{"compound": "Ba3MgTa2O9", "space_group": "P-3m1", "method": "HSE06, of the electrons alone, at long wavelengths", "Δn": 0.021, "refractive index (RI)": 2.015}
{"compound": "intermetallic BaCaPb", "space_group": "Pnma", "method": "HSE", "calculated smallest direct gap [eV]": 0.66}
{"compound": "Ba3AsP2", "space_group": "P-62m", "method": "derived from AMSET without the carriers' screening of phonons (r2SCAN's bands fitted to HSE06's, with spin-orbit coupling), and from the phonons' Boltzmann equation (r2SCAN+rVV10)", "peak n-type ZT at 600 K with the lattice thermal conductivity scaled from 300 K": 0.237}
{"compound": "PbLiP3O9", "space_group": "P-1", "method": "r2SCANh", "remark": "without LO-TO splitting", "highest Γ-point phonon frequency [cm^-1]": 1306}
{"compound": "Zn2SnGeN4", "space_group": "Pmn21", "method": "Boltzmann equation in r2SCAN", "relative coherence contribution to the lattice thermal conductivity at 300 K (BTE, r2SCAN) [%]": 0.39, "max/min LTC anisotropy at 300 K (DFT-r2SCAN + BTE)": 1.21, "κ_lat along the lowest-conductivity axis (T = 300 K, BTE, r²SCAN) [W m⁻¹ K⁻¹]": 39.21, "mean relative spectral width of the phonon modes at 300 K from Boltzmann transport theory at the r²SCAN level [%]": 0.57, "orientationally averaged κ_lat at 300 K from r2SCAN [W m⁻¹ K⁻¹]": 44.68}
{"compound": "lanthanum iridium silicide LaIrSi3", "space_group": "I4mm", "observed": "superconducting temperature 0.9 K", "method": "anisotropic Eliashberg theory in r2SCAN", "superconducting transition temperature from anisotropic Eliashberg theory with the r2SCAN functional [K]": 0.8}
{"compound": "intermetallic CaPdIn2", "space_group": "Cmcm", "system": "(0 1 0) facet", "method": "r²SCAN", "E_surf [J/m²]": 0.8}
{"compound": "niobium gallium carbide Nb6GaC4", "space_group": "Cmcm", "method": "r²SCAN", "ħω_p (r²SCAN) [eV]": 3.06, "300 K resistivity of 8-nm-wide square nanowires calculated with the r²SCAN functional [micro-ohm cm]": 63.0, "phonon-limited resistivity at 77 K from the Ziman formula (r2SCAN) [micro-ohm cm]": 6.31, "Drude mean free time of electrons at 300 K from the r2SCAN functional [fs]": 9.2, "temperature coefficient of resistivity (TCR) due to electron-phonon scattering at 300 K [% per K]": 0.417, "ρ_max/ρ_min over crystal directions in r2SCAN": 1.67}
{"compound": "Hf2CN", "space_group": "R-3m", "method": "r²SCAN", "incompressibility [GPa]": 264}
{"compound": "calcium thulium telluride CaTm2Te4", "space_group": "P2/m", "method": "r²SCAN", "remark": "4f moments left out", "net magnetic moment μ [μB per atom]": 0.0}
{"compound": "intermetallic ScRu3Al2", "space_group": "Cmmm", "method": "r²SCAN", "formation energy [eV per atom]": -0.7}
{"compound": "cadmium beryllium sulfide CdBeS2", "space_group": "Pna21", "method": "GGA-PBEsol", "net magnetic moment μ [μB per atom]": 0.0}
{"compound": "RbK2Au3P2", "space_group": "R-3m", "method": "strained cells' levels (r2SCAN, without spin-orbit coupling)", "hole deformation potential [eV]": 2.3}
{"compound": "AgCuAl2Se4", "space_group": "I-42m", "method": "DD-RSH-CAM with spin-orbit coupling", "calculated DD-RSH-CAM minimum direct gap minus fundamental gap [eV]": 0.00}
{"compound": "delafossite CuGaO2", "space_group": "R-3m", "method": "r2SCANh", "net magnetic moment μ [μB per atom]": 0.0}
{"compound": "ZnTe", "space_group": "F-43m", "observed": "static permittivity 9.86 (zincblende, low frequency)", "method": "r2SCAN+rVV10", "ε(0)": 10}